Formula	Space group	Case	Method	Remark	Result
AgAlS2	P3m1	Bi substituting for S (4-fold site), 12.5% Bi	PBE0	doubtful	total spin magnetic moment of the cell 0.000 μ_B; largest atomic spin magnetic moment 0.000 μ_B
Al3BP3As	Pmm2	Si substituting for P (next to 2 Al and 2 B), 1 in 12	GGA-PBEsol	doubtful: the moment doesn't fit the electron count, so bands are partly filled on this k-mesh	total spin magnetic moment of the cell 0.556 μ_B; largest atomic spin magnetic moment 0.085 μ_B
chalcopyrite zinc silicon phosphide	I-42d	Co dopant on a Zn site, 1 of 8 replaced	DFT-LDA	-	total spin magnetic moment of the cell 3 μ_B; largest atomic spin magnetic moment 1.741 μ_B
zinc telluride	F-43m	Ir dopant on a Zn site, 1 of 16 replaced	DFT-LDA	-	total spin magnetic moment of the cell 2.99 μ_B; largest atomic spin magnetic moment 1.648 μ_B
clinopyroxene NaFeGe2O6	-	neutral O vacancy (2-fold site), 40-atom supercell	r²SCAN	not the ground state	total spin magnetic moment of the cell 20 μ_B; largest atomic spin magnetic moment 4.050 μ_B
Hf3Ge2	P4/mbm	Mn dopant on a Ge site, 1 of 12 replaced	HISS	doubtful	total spin magnetic moment of the cell 3.099 μ_B
Cs3Au2I	P4/mmm	neutral I vacancy, 24-atom cell	GGA-PBEsol	doubtful	total spin magnetic moment of the cell 0.306 μ_B; largest atomic spin magnetic moment 0.003 μ_B
MnGaGe	P4/nmm	Pb dopant on a Ga site, 1 of 8 replaced	GGA-PBEsol	doubtful	total spin magnetic moment of the cell 12.31 μ_B
Ge2OF4	Cc	neutral H interstitial, 28-atom cell	rVV10	-	total spin magnetic moment of the cell 1 μ_B
HfIrRh2	P4/mmm	Co substituting for Rh, 1 in 16	GGA-PBEsol	doubtful	total spin magnetic moment of the cell 0.418 μ_B; largest atomic spin magnetic moment 0.449 μ_B
Be2H4BNO3F2	R3	Sn dopant on a B site, 1 of 4 replaced	DFT-LDA	-	total spin magnetic moment of the cell 1 μ_B; largest atomic spin magnetic moment 0.272 μ_B
In8Te2Se3S3	Pm	neutral H interstitial, 32-atom supercell	r2SCAN+D3(BJ)	-	total spin magnetic moment of the cell 0.928 μ_B; largest atomic spin magnetic moment 0.139 μ_B